formula	space group	system	theory	remark	result
the gas-phase dissociative electron attachment e⁻ + FeH2(CO)2 → FeH(CO)2 + H⁻	-	-	B2GP-PLYP-D3(BJ)//ωB97X-D3(BJ)	not checked against measurements; a ground state's spin is unsure; spin-contaminated	thermodynamic threshold energy at 0 K 2.22 eV
HfO2(-111) (monoclinic, hydroxylated, 2.3 terminal OH nm⁻² + 2.3 bridging OH nm⁻²)	-	N atom (bonded to 2 C and Zr; accepting an H bond from O; one of 2 alike) of intact adsorbed ZrCp(NMe2)3, coverage 0.76 × 10¹⁴ cm⁻²	HSE06 ΔSCF on r²SCAN+rVV10 geometries	its lab check passed, but had no case like this	nitrogen 1s ionisation energy referred to the adsorbate-free surface's vacuum level after calibration against a single measured line 403.14 eV
alpha-quartz SiO2	-	P dopant on a Si site adjacent to a vacant O site, charge 0, spin 1/2, about C1 symmetry, nucleus: P with 3 O at 1.60 to 1.64 Å, part of the defect, 2.62 Å from the atom with the most spin	r²SCAN on HSE06 geometries	-	spin density integrated over the atom's Voronoi cell 0.284 electrons
perovskite SrTiO3 with 1 C for Ti in 4 formula units	-	stress-free, space group P1, pseudocubic axes a ≤ b ≤ c, single domain at 0 K and fixed strain	r²SCAN+rVV10 with PBEsol's Born charges and ε∞	this method missed its lab check; the cell is polar, so this may be a frozen ferroelectric's response; omits the quantum motion that keeps real SrTiO3 non-polar	effective dielectric constant along the c axis over a ±1 MV/cm field range 64.9; dielectric polarization induced by a c-axis bias of 1 MV/cm of the stiffer polarity 5.30 μC/cm2; stored energy per unit volume at 1 MV/cm applied along c in the stiffer sense 2.48 J/cm³; P(1 MV/cm) − P(0) along c in the softer sense 6.02 μC/cm2; stored energy density at 1 MV/cm along c (softer field polarity) 2.90 J/cm³
CH3NH2* decomposition to CH2NH2* + H* on the Si termination of C49-TiSi2(021) in the a < c < b cell setting	-	-	RPBE//rev-vdW-DF2	not checked against measurements	reaction energy E_rxn, non-interacting separate adsorbates -0.08 eV
NH3 on the (0001) surface of ruthenium precovered with 9.8 CH species per nm²	-	simulation cell of 1.02 nm² in the surface plane	rev-vdW-DF2	this method missed its lab check on clean surfaces	adsorption energy (negative values indicate binding) -1.06 eV; ΔΔE_ads vs. clean surface (positive = weaker binding) 0.13 eV
CHNH on Si-terminated Mo5Si3(110)	-	-	rev-vdW-DF2	-	net Bader charge of the adsorbate -1.08 e; Δφ on adsorption at 1.01 nm² per adsorbate -0.50 eV; ω_max of the adsorbate (harmonic) 3357 cm-1
amorphous InGaZnO4 with a low mass density of 5.24 g cm⁻³	-	O atom (bonded to 2 In and 1 Ga; 2.76 Å from the defect) at an O vacancy (charge 0; the missing O was bonded to 1 In, 1 Ga and 1 Zn; nearest metals Zn at 1.7 Å, In at 1.7 Å, Ga at 2.8 Å, In at 3.1 Å and Ga at 3.3 Å)	HSE06 on r²SCAN geometries	such values missed their lab check; a learned potential made the glass	oxygen-17 quadrupolar coupling C_Q 4.89 MHz
gaseous BCl3(NH3)	-	name: amminetrichloroboron	ωB97M-V//ωB97X-D3(BJ)	not checked against measurements	vertical ionization energy 10.51 eV; adiabatic ionisation potential (AIP) 10.02 eV
gaseous WF4	-	name: tungsten tetrafluoride	binary-encounter-Bethe (BEB) theory on Hartree-Fock orbitals with an ωB97M-V threshold	not checked against measurements; Hartree-Fock's electronic state may differ from DFT's	total electron impact ionisation cross-section at 12 eV 0.206 Å²; total electron impact ionisation cross-section at 15 eV 0.519 Å²; total electron impact ionisation cross-section at 20 eV 1.11 Å²; total electron impact ionisation cross-section at 30 eV 3.33 Å²; total electron impact ionisation cross-section at 50 eV 5.76 Å²; total electron impact ionisation cross-section at 70 eV 6.84 Å²
first transition state in the aqueous cleavage of the Hf-O bond of Hf(OH)3-OTi(OH)3 (a cluster model of doped or mixed HfO2) by HF2⁻	-	3 further explicit waters, etchant at 1 mol/L, a path on which the metal first binds the new group; at this point: Hf-F forms	B3LYP-D4/C-PCM	the vibrations don't confirm a saddle	hafnium–oxygen separation along the bond to the leaving group 2.022 angstrom; internuclear distance of the nascent Hf–F bond 3.186 angstrom; angle between the forming bond and the leaving-group bond 74 degrees
Ge(OH)3-F + H3O⁺(aq) (acid hydrolysis, Ge–F cleavage)	-	with 3 extra explicit water molecules and 1 M etchant, via an associative route	PBE0-D3(BJ)/SMD//B3LYP-D4	this method missed its lab check; the change with temperature is unreliable; probably too high, as the hydronium must stay beside the bond	decadic logarithm of the Eyring–Polanyi rate per bond in s⁻¹ at 80 °C with etchant at 1 mol dm⁻³ 1.2; decadic logarithm of the Eyring–Polanyi rate per bond in s⁻¹ at 160 °C with etchant at 1 mol dm⁻³ 1.3
RhCl(PF3)(a) → RhCl(a) + PF3(a) on Rh(111) precovered with 2.0 × 10¹⁴ CN/cm²	-	simulation cell of 1.01 nm² in the surface plane	harmonic transition-state theory on optB88-vdW//rev-vdW-DF2	the same calculation in rev-vdW-DF2 missed its lab check on clean surfaces' barriers; the barrier may be too high, as the path starts above the reactants' lowest state	log10 k_fwd (s⁻¹) at 200 °C 0.1; log10 k_fwd (s⁻¹) at 300 °C 2.3; log10 k_fwd (s⁻¹) at 400 °C 4.0; log10 of the reverse rate coefficient in s⁻¹ per surface site at 300 °C, for unit coverages of the reacting species -1.5
wurtzite GaN with 12.5% Li and 25% Ti on the cation sublattice	-	fully relaxed, single Ga30Ti12Li6N48 SQS	r²SCAN	not checked against measurements	static dielectric tensor component ε11 = ε22 at constant strain (3 ∥ c) 11.51; c-axis static dielectric constant, strain-clamped 16.76
polar o-phase (Pca21) ZrO2 (101) film with 8 layers of metal ions and vacuum on both sides	-	polar axis [001], NH occupying surface O sites at a coverage of 1 per 37 Å² on each face	HSE06 on r²SCAN+rVV10 geometries	not checked against measurements; includes the effect of the field from its faces' net charge; it may have no barrier to the lower form; only metastable	slab excess energy over the bulk crystal and isolated NH3 and H2O at 0 K, divided by the combined area of both faces 2.193 J m⁻²; energy with respect to the bulk monoclinic (P21/c) phase and isolated NH3 and H2O molecules at 0 K 697.1 meV per cation; ΔE per O → NH substitution vs. the bare slab (NH3 in, H2O out, negative if favorable) 0.961 eV
Si0.5Ge0.5(100)-(2×1), with one H on each dimer atom	-	etch step (*Si)2(*SiH)GeH + H2O(g) → (*Si)(*SiH)GeH(OH) + *SiH (H2O breaking the Ge-Si back bond), initial first coordination shell of one Ge: H at 1.54 Å and Si at 2.40, 2.41, 2.44 Å, in-plane cell area 1.22 nm²	r²SCAN+rVV10	one random arrangement of the alloy	d_Ge-O (new bond, product) 1.81 angstrom; d_Si-H (new bond, product) 1.48 angstrom
BN	F-43m	As on N's site, charge +2, no free-carrier scattering	HSE06 (partly with r²SCAN force constants) + T-matrix and Boltzmann transport	the same calculation in r2SCAN missed its lab check on dopants that give free carriers; the defect's scattering is probably a little low; rough, as its electronic state depends on the k-points; the force constants are rough	concentration of defects at which the phonon thermal conductivity at 300 K falls by 10% 1.8e+18 per cm³; concentration of defects at which the phonon thermal conductivity at 300 K falls by 50% 3e+19 per cm³
the reaction Si2H6* → SiH3SiH2* + H* on Mo(110) precovered with 2.9 (CH3)3CN per nm²	-	1.75 nm² cell	rev-vdW-DF2	this method missed its lab check on clean surfaces' barriers; it may split as it lands; the saddle is mainly another motion than the bond's breaking	transition-state energy relative to the adsorbed reactant 0.27 eV
3-atom Cu cluster on TiN(111) terminated by a complete O layer at the positions of the next N layer	-	unreacted with the surface	r²SCAN+rVV10	this method missed its lab check; an idealized termination	energy of the heaped or upright form less the flat-lying form -0.12 eV
OH-terminated amorphous Al2O3 (7.2 OH nm⁻²)	-	N atom (in C6H19AlN3; bonded to 2 C and Al; accepting an H bond from O) of reacted Al(NMe2)3 (turned into C6H19AlN3 (with H from the slab, on Al and O)), coverage 0.90 × 10¹⁴ cm⁻²	r²SCAN+rVV10	one small patch, and a learned potential made the glass; the surface is metastable, as it has a lower form; other products may be lower	N-C bond distance 1.45 angstrom; N-Al bond distance 1.81 angstrom; r(H···A) as hydrogen-bond acceptor from O–H 1.97 angstrom; vertical distance above the highest heavy atom of the adsorbate-free surface 1.1 angstrom
two-atom system of uncharged Ni and Tc in free space	-	lowest-lying state found, classical elastic scattering, repulsive part of the interaction, vs. relative kinetic energy	scalar-relativistic r²SCAN	not checked against measurements	cross section for momentum transfer at an energy of 100 eV 3.72 Å²; cross section for momentum transfer at an energy of 300 eV 2.40 Å²; cross section for momentum transfer at an energy of 1000 eV 1.37 Å²; cross section for momentum transfer at an energy of 3000 eV 0.745 Å²
bond scission of adsorbed CHCHCHCHC(CH)O that gives CHCHCHCHC(C)O* and H* on iridium (211)	-	-	optB88-vdW//rev-vdW-DF2	not checked against measurements	reaction energy E_rxn, non-interacting separate adsorbates -0.03 eV
Ge	#227	ordered alloy with silicon at a site fraction x = 1/8 on the germanium sublattice, electrically neutral P-43m cell of Ge7Si, shear loading along [11-2] on (111), fully relaxed apart from the imposed shear	r²SCAN	-	volumetric strain at a shear strain of 35% -3.1 %
interstitial Co in amorphous HfSiO4	-	net charge +3, mean of per-cell minimum-energy sites	r²SCAN	this method missed its lab check; a learned potential made the glass	NN distance around Co 1.77 angstrom